DFT results

- bare ruthenium(0001), reaction MoO2Cl2 → MoOCl2* + O* at a full inhibitor layer of butylphosphonic acid (bound by BuPO3H2 → PC4H10O3* + ½ H2; 5.7 per nm²), surface cell area 1.57 nm², p = 10 Pa: transition-state theory on optB88-vdW//r2SCAN+rVV10 (remark: not checked against measurements; a higher saddle may lie on the way; an inhibitor lifts off the surface, over an unknown barrier; from a constrained structure, not a true saddle; includes a rearrangement of the surface; other bonds change too; the adsorbed precursor is ionized, so this holds only at about one per cell; the inhibitors move aside, over an unknown barrier; the reference layer relaxed to a lower form; the top may be a constrained point on the way into the layer; with estimated vibrations) log10[k(400 °C)/s⁻¹] for the adsorbed precursor state reacting -2.6
- clean TiN(100) surface, reaction [C6H5O]* + Ru(tmm)(CO)3 → [C6H5O]Ru(tmm)(CO)2* + CO (Ru(tmm)(CO)3 = tricarbonyl(trimethylenemethane)ruthenium) at a full inhibitor layer of phenol (bound by phenol → C6H5O* + ½ H2; 5.6 per nm²), surface cell area 1.78 nm², p = 10 Pa: transition-state theory on optB88-vdW//r2SCAN+rVV10 (remark: not checked against measurements; from a constrained structure, not a true saddle; other bonds change too; the final products' energy is unknown; with estimated vibrations) log10 of the net rate per site in s⁻¹ at 150 °C, for this reaction in the absence of competing ones -137.4, log10 of the net rate per site in s⁻¹ at 250 °C, for this reaction in the absence of competing ones -111.6, log10 of the net rate per site in s⁻¹ at 350 °C, for this reaction in the absence of competing ones -94.0
- disordered RuO2 on Ru(0001) with an OH density of 3.8 nm⁻² (ruthenium native-oxide model), MoCl5 adsorbed on a full inhibitor layer of acetylacetone (enol) (bound by Hacac + OH* → C5H7O2* + H2O; 2.5 per nm²), lateral cell area: 1.57 nm²: r2SCAN+rVV10 (remark: one patch of a glass that a learned potential made) d_min(Cl_molecule–H_surface) 2.01 angstrom, d_min(Mo_molecule–O_surface) 1.77 angstrom, height of the precursor's Mo relative to the undisturbed layer's topmost non-H atom -2.1 angstrom, net molecular charge in the adsorbed state (Bader partitioning) -0.24 e
- bare cubic-phase TaN(100) with a distortion, reaction Ta(NMe2)5 → Ta(NMe2)4* + NMe2* (Ta(NMe2)5 = pentakis(dimethylamido)tantalum) at a full inhibitor layer of aniline (bound by aniline → C6H6N* + ½ H2; 3.9 per nm²), less one molecule per cell,, lateral cell area: 1.54 nm²: r2SCAN+rVV10 (remark: not checked against measurements; from a constrained structure, not a true saddle; its electronic state is in doubt; the ideal slab's distortion is peculiar to this cell) transition-state energy relative to the separated reactants 1.17 eV, activation energy from the adsorbed state 2.27 eV, TS energy on the inhibited surface relative to that on the uninhibited surface, each at its best site 3.90 eV
- amorphous Al2O3 with 7.2 F per nm², reaction HfCl4 → HfCl3* + Cl* at a full inhibitor layer of aniline (bound by aniline → aniline*; 0.9 per nm²), 1.11 nm² cell, gas at 10 Pa: transition-state theory on rev-vdW-DF2//r2SCAN+rVV10 (remark: not checked against measurements; in the adsorbed product the ligand only bridges to the surface; one patch of a glass that a learned potential made; the product can fall back, so it assumes a further step that takes 1 s; the slab has a lower form; with estimated vibrations) log10 of the net rate per site in s⁻¹ at 150 °C, for this reaction in the absence of competing ones -2.5, log10 of the net rate per site in s⁻¹ at 250 °C, for this reaction in the absence of competing ones -4.8, log10 of the net rate per site in s⁻¹ at 350 °C, for this reaction in the absence of competing ones -6.3
- Si(100)-(2×1), with one H on each dimer atom, carrying the product of RuO4 → RuO3* + O* (with further changes of bonds, opening one of the surface's Si-Si bonds, with one of its O inserted into a bond of the surface), reaction RuO(μ-O)2* + H2 → RuH(OH)(μ-O)2*, surface cell area 1.18 nm², p = 10 Pa: transition-state theory on rev-vdW-DF2//r2SCAN+rVV10 (remark: not checked against measurements; its electronic state is in doubt; other bonds change too; the precursor's own reaction is doubtful; the product can fall back, so it assumes a further step that takes 1 s; the reference surface relaxed to a lower form; the surface rearranged as it relaxed) log10 of the net rate per site in s⁻¹ at 150 °C, for this reaction in the absence of competing ones -1.6, log10 of the net rate per site in s⁻¹ at 250 °C, for this reaction in the absence of competing ones -2.1, log10 of the net rate per site in s⁻¹ at 350 °C, for this reaction in the absence of competing ones -3.4, log10 of the net rate per site in s⁻¹ at 450 °C, for this reaction in the absence of competing ones -4.3
- hydrogen-terminated 4H-SiC(0001) surface with one H bonded to each topmost Si, reaction Si-H* + MoCl5 → Si-Cl* + MoHCl4, surface cell area 0.98 nm², p = 10 Pa: transition-state theory on HSE06-D3(BJ)//r2SCAN+rVV10 (remark: r2SCAN+rVV10 missed its lab check on sticking probabilities; on the hexagonally stacked one of this polytype's two terraces) log10 of the net rate per site in s⁻¹ at 150 °C, for this reaction in the absence of competing ones -9.7, log10 of the net rate per site in s⁻¹ at 250 °C, for this reaction in the absence of competing ones -8.0, log10 of the net rate per site in s⁻¹ at 350 °C, for this reaction in the absence of competing ones -6.8, log10 of the net rate per site in s⁻¹ at 450 °C, for this reaction in the absence of competing ones -5.9
- bare copper(111), dicarbonyl(cyclopentadienyl)(ethyl)ruthenium adsorbed on a full inhibitor layer of aniline (bound by aniline → C6H6N* + ½ H2; 5.4 per nm²), less one molecule per cell,, lateral cell area: 1.48 nm²: transition-state theory on r2SCAN+rVV10 (remark: not checked against measurements; with estimated vibrations) log10 of the rate coefficient for molecular desorption in s⁻¹ at 150 °C 12.5
- bare W(110), reaction Hf(NMe2)4 → C8H23HfN4* + H* (by C-H scission; Hf(NMe2)4 = tetrakis(dimethylamido)hafnium) at a full inhibitor layer of (dimethylamino)dimethyl(octyl)silane (bound by SiMe2(nOct)(NMe2) → SiC11H26N* + CH3*; 1.3 per nm²), less one molecule per cell,, 1.48 nm² cell, gas at 10 Pa: transition-state theory on rev-vdW-DF2//r2SCAN+rVV10 (remark: not checked against measurements; with estimated vibrations) log10 of the net rate per site in s⁻¹ at 150 °C, for this reaction in the absence of competing ones -0.1, log10 of the net rate per site in s⁻¹ at 250 °C, for this reaction in the absence of competing ones -1.4, log10 of the net rate per site in s⁻¹ at 350 °C, for this reaction in the absence of competing ones -2.2
- amorphous HfO2 with 6.7 OH per nm², reaction HfCl4 → HfCl3* + Cl* at a full inhibitor layer of FC6H4NH2 (bound by FC6H4NH2 + OH* → C6H5NF* + H2O; 3.3 per nm²), 1.19 nm² cell, gas at 10 Pa: transition-state theory on r2SCAN+rVV10 (remark: not checked against measurements; from a constrained structure, not a true saddle; one patch of a glass that a learned potential made; the top may be a constrained point on the way into the layer; the top of the way in, as none of the reaction's own was located; with estimated vibrations) log10 of the net rate per site in s⁻¹ at 150 °C, for this reaction in the absence of competing ones -2.9, log10 of the net rate per site in s⁻¹ at 250 °C, for this reaction in the absence of competing ones -2.5, log10 of the net rate per site in s⁻¹ at 350 °C, for this reaction in the absence of competing ones -2.2
- β-Si3N4(0001) with 6.0 Si-H/nm² and 6.0 NH/nm², reaction Si-H* + Hf(NMe2)4 → Si-NMe2* + HfH(NMe2)3 (Hf(NMe2)4 = tetrakis(dimethylamido)hafnium), surface cell area 1.50 nm², p = 10 Pa: transition-state theory on optB88-vdW//r2SCAN+rVV10 (remark: r2SCAN+rVV10 missed its lab check on sticking probabilities; with estimated vibrations) log10 of the net rate per site in s⁻¹ at 150 °C, for this reaction in the absence of competing ones -13.0, log10 of the net rate per site in s⁻¹ at 250 °C, for this reaction in the absence of competing ones -11.9, log10 of the net rate per site in s⁻¹ at 350 °C, for this reaction in the absence of competing ones -11.1, log10 of the net rate per site in s⁻¹ at 450 °C, for this reaction in the absence of competing ones -10.5
- a-SiO2 with a surface OH coverage of 4.1 per nm², reaction [C2H3O2]* + Mo(MeCp)(CO)2(NO) → [C2H3O2]Mo(MeCp)(CO)(NO)* + CO (Mo(MeCp)(CO)2(NO) = dicarbonyl(methylcyclopentadienyl)(nitrosyl)molybdenum) at a full inhibitor layer of acetic acid (bound by AcOH + OH* → C2H3O2* + H2O; 3.4 per nm²), lateral cell area: 1.45 nm²: ωB97M-V//r2SCAN+rVV10 (remark: not checked against measurements; from a constrained structure, not a true saddle; one patch of a glass that a learned potential made; the slab has a lower form) transition-state energy relative to the separated reactants 0.51 eV, activation energy from the adsorbed state 1.31 eV